At the rev-vdW-DF2 level, the reaction AlH(CH3)2Br* → AlH(CH3)2* + Br* on Al-terminated Al3Ta(110) (remark: this method missed its lab check; the barrier may be too low, as DFT didn't follow the whole path) shows an activation barrier from the adsorbed reactant of 0.49 eV.
According to r2SCAN ΔSCF on r2SCAN+rVV10 geometries, a surface O atom (bonded to 2 Si; 1.7 Å below the surface's top heavy atom; one of 4 alike) of α-cristobalite SiO2(101) slab with 4.9 Si-bound CH3 per nm² of surface (remark: its lab check passed, but had no case like this) has a core-level O 1s binding energy (from the vacuum level, calibrated to one measured line) of 536.93 eV, a core-level O 1s binding-energy shift (relative to the substrate's own line) of 0.11 eV, an initial-state part of the O 1s shift (relative to the substrate's own line) of -0.03 eV and a final-state (screening) part of the O 1s shift (relative to the substrate's own line) of 0.14 eV.